First-principles data

r2SCAN + Boltzmann transport with electron-phonon scattering predicts that hcp Mg (P6₃/mmc) has a phonon-limited electrical resistivity along a at 295 K of 4.30 micro-ohm cm, a phonon-limited electrical resistivity along c at 295 K of 3.63 micro-ohm cm, a 295 K lattice-scattering resistivity ρ_ph (harmonic mean over the three principal axes) of 4.05 micro-ohm cm and an electron mean free path λ at 295 K, from the ρλ product and the phonon-limited resistivity of 25.8 nm.

r2SCAN + Boltzmann transport with electron-phonon scattering gives WC-type NbN (P6̄m2) (remark: this method missed its lab check) a phonon-limited electrical resistivity along a at 295 K of 36.7 micro-ohm cm, a phonon-limited electrical resistivity along c at 295 K of 51.4 micro-ohm cm, a 295 K lattice-scattering resistivity ρ_ph (harmonic mean over the three principal axes) of 40.6 micro-ohm cm and an electron mean free path λ at 295 K, from the ρλ product and the phonon-limited resistivity of 21.8 nm.

r2SCAN + Boltzmann transport gives LiPt (P6̄m2) (remark: this method missed its lab check) a phonon-limited electrical resistivity along a at 295 K of 3.30 micro-ohm cm, a phonon-limited electrical resistivity along c at 295 K of 11.4 micro-ohm cm and a phonon-limited electrical resistivity at 295 K, averaged over directions of 4.32 micro-ohm cm.

RPBE + Boltzmann transport predicts that CaCu2Ge2 (I4/mmm) (remark: the same calculation in r2SCAN missed its lab check) has a phonon-limited electrical resistivity along a at 295 K of 14.3 micro-ohm cm, a phonon-limited electrical resistivity along c at 295 K of 7.55 micro-ohm cm and a phonon-limited electrical resistivity at 295 K, averaged over directions of 11.0 micro-ohm cm.

PBEsol + Boltzmann transport gives ScGe₂ (Cmcm) (remark: the same calculation in r2SCAN missed its lab check) a phonon-limited electrical resistivity along a at 295 K of 17.4 micro-ohm cm, an electrical resistivity due to phonon scattering at 295 K, current along b of 22.9 micro-ohm cm, a phonon-limited electrical resistivity along c at 295 K of 11.6 micro-ohm cm and a phonon-limited electrical resistivity at 295 K, averaged over directions of 16.0 micro-ohm cm.

RPBE + Boltzmann transport gives rock salt ZrP (remark: the same calculation in r2SCAN missed its lab check; the mean free path is too short for Boltzmann transport to be reliable) a phonon contribution to the electrical resistivity at 295 K of 29.4 micro-ohm cm, a phonon contribution to the electrical resistivity at 373 K of 37.5 micro-ohm cm and a phonon contribution to the electrical resistivity at 673 K of 66.3 micro-ohm cm.

PBEsol + Boltzmann transport predicts that Au3In (Pmmn) (with the a axis shorter than b) (remark: the same calculation in r2SCAN missed its lab check) has a phonon-limited electrical resistivity along a at 295 K of 7.38 micro-ohm cm, an electrical resistivity due to phonon scattering at 295 K, current along b of 10.2 micro-ohm cm, a phonon-limited electrical resistivity along c at 295 K of 10.6 micro-ohm cm and a phonon-limited electrical resistivity at 295 K, averaged over directions of 9.15 micro-ohm cm.

r2SCAN + SOC + Boltzmann transport predicts that CrB-type YSi (Cmcm) (remark: the same calculation in r2SCAN missed its lab check) has a phonon-limited electrical resistivity along a at 295 K of 71.4 micro-ohm cm, an electrical resistivity due to phonon scattering at 295 K, current along b of 37.0 micro-ohm cm, a phonon-limited electrical resistivity along c at 295 K of 11.7 micro-ohm cm and a phonon-limited electrical resistivity at 295 K, averaged over directions of 23.8 micro-ohm cm.

r2SCAN + Boltzmann transport with electron-phonon scattering predicts that rhombohedral Ni₃C (remark: this method missed its lab check) has a phonon-limited electrical resistivity along a at 295 K of 33.6 micro-ohm cm, a phonon-limited electrical resistivity along c at 295 K of 21.7 micro-ohm cm, a 295 K lattice-scattering resistivity ρ_ph (harmonic mean over the three principal axes) of 28.4 micro-ohm cm and an electron mean free path λ at 295 K, from the ρλ product and the phonon-limited resistivity of 3.70 nm.

r2SCAN + Boltzmann transport gives ScNi2Ga (Fm-3m) (remark: this method missed its lab check; the phonons aren't converged) a phonon contribution to the electrical resistivity at 295 K of 21.7 micro-ohm cm, a phonon contribution to the electrical resistivity at 373 K of 27.4 micro-ohm cm and a phonon contribution to the electrical resistivity at 673 K of 47.9 micro-ohm cm.

RPBE + Boltzmann transport predicts that B27 TiSi (remark: the same calculation in r2SCAN missed its lab check) has a phonon-limited electrical resistivity along a at 295 K of 22.6 micro-ohm cm, an electrical resistivity due to phonon scattering at 295 K, current along b of 22.4 micro-ohm cm, a phonon-limited electrical resistivity along c at 295 K of 21.9 micro-ohm cm and a phonon-limited electrical resistivity at 295 K, averaged over directions of 22.3 micro-ohm cm.

r2SCAN + Boltzmann transport with electron-phonon scattering predicts that Cs (Fm-3m) has a phonon contribution to the electrical resistivity at 295 K of 6.50 micro-ohm cm and an electron mean free path λ at 295 K, from the ρλ product and the phonon-limited resistivity of 48.6 nm.

r2SCAN + Boltzmann transport with electron-phonon scattering gives SrAlSi (P6̄m2) (remark: this method missed its lab check) a phonon-limited electrical resistivity along a at 295 K of 40.3 micro-ohm cm, a phonon-limited electrical resistivity along c at 295 K of 111 micro-ohm cm, a 295 K lattice-scattering resistivity ρ_ph (harmonic mean over the three principal axes) of 51.2 micro-ohm cm and an electron mean free path λ at 295 K, from the ρλ product and the phonon-limited resistivity of 3.69 nm.

r2SCAN + Boltzmann transport with electron-phonon scattering predicts that PtPb (P6₃/mmc) (remark: this method missed its lab check) has a phonon-limited electrical resistivity along a at 295 K of 13.6 micro-ohm cm, a phonon-limited electrical resistivity along c at 295 K of 28.2 micro-ohm cm, a 295 K lattice-scattering resistivity ρ_ph (harmonic mean over the three principal axes) of 16.4 micro-ohm cm and an electron mean free path λ at 295 K, from the ρλ product and the phonon-limited resistivity of 6.12 nm.

r2SCAN + SOC + Boltzmann transport gives L12 NbRu₃ (remark: the same calculation in r2SCAN missed its lab check; the mean free path is too short for Boltzmann transport to be reliable) a phonon contribution to the electrical resistivity at 295 K of 13.2 micro-ohm cm, a phonon contribution to the electrical resistivity at 373 K of 17.1 micro-ohm cm and a phonon contribution to the electrical resistivity at 673 K of 32.1 micro-ohm cm.

r2SCAN + Boltzmann transport with electron-phonon scattering predicts that ZrCu₄Ag (F4̄3m) (remark: this method missed its lab check) has a phonon contribution to the electrical resistivity at 295 K of 31.2 micro-ohm cm and an electron mean free path λ at 295 K, from the ρλ product and the phonon-limited resistivity of 3.72 nm.